Simulation summary

r2SCAN predicts that ZnCdMgSe$_3$ [P3m1, trigonal] has a hole mass (harmonic mean over directions) of 0.366 m_e.
r²SCAN+D3(BJ) gives KCsTeCl$_6$ [F$\bar{4}$3m, cubic] (biaxially strained by +4.5% in the (111) plane, cell otherwise fixed) a hole mass (harmonic mean over directions) of 2.774 m_e.
r2SCAN predicts that RbH (rubidium hydride) [Fm$\bar{3}$m, cubic] (constrained to the KH lattice) has a hole mass (harmonic mean over directions) of 0.772 m_e.
PBE+D3(BJ) predicts that ordered Ga$_{0.5}$Al$_{0.5}$As$_{0.5}$Sb$_{0.5}$ [R3m, rhombohedral] has a hole mass (harmonic mean over directions) of 0.116 m_e.
PBE+D3(BJ) gives AlB$_5$P$_6$ [Amm2, orthorhombic] (remark: doubtful) a hole mass (harmonic mean over directions) of 0.540 m_e.
PBE predicts that Al7P2As5 [R3m] has a hole mass (harmonic mean over directions) of 0.275 m_e.
LDA gives MgCd5Se5Te [Cm] a hole mass (harmonic mean over directions) of 0.171 m_e.
PBEsol gives a freestanding sheet of PdS$_2$ (palladium disulfide) (remark: doubtful) a hole mass (harmonic mean over directions) of 2.473 m_e.
RPBE predicts that Rb$_2$SnCl$_6$ (rubidium hexachlorostannate) [Fm$\bar{3}$m, cubic] (at 1 gigapascals) (remark: doubtful) has a hole mass (harmonic mean over directions) of 1.371 m_e.
PBE gives AgNbO$_3$ (silver niobate) [Fd$\bar{3}$m, cubic] (remark: doubtful) a hole mass (harmonic mean over directions) of 1.075 m_e.
LDA gives Sn$_3$S$_4$Se$_2$ [P$\bar{3}$m1, trigonal] a hole mass (harmonic mean over directions) of 0.670 m_e.
PBE+D3(BJ) predicts that B$_4$N$_3$P [R$\bar{3}$m, rhombohedral] (under +4.5% shear between [1$\bar{1}$00] and [11$\bar{2}$0]) (remark: doubtful) has a hole mass (harmonic mean over directions) of 1.052 m_e.
PBE predicts that ordered Cd$_{0.25}$Zn$_{0.75}$S$_{0.75}$Se$_{0.25}$ [Cm, monoclinic] (biaxially strained by +1.6% in the (001) plane, cell otherwise fixed) has a hole mass (harmonic mean over directions) of 0.346 m_e, an energy relative to the unstrained cell of 4.759 meV/atom and a mean in-plane stress, positive in tension of 2.057 GPa.
GLLB-SC predicts that PbNb2O6 [R3] (+1.5% biaxial strain in the (0001) plane, other dimensions held) has a hole mass (harmonic mean over directions) of 2.850 m_e.
r2SCAN predicts that B$_2$PSb [R3m, rhombohedral] has a hole mass (harmonic mean over directions) of 0.240 m_e.
PBEsol gives a freestanding sheet of ScSbSeTe$_2$ a hole mass (harmonic mean over directions) of 0.377 m_e.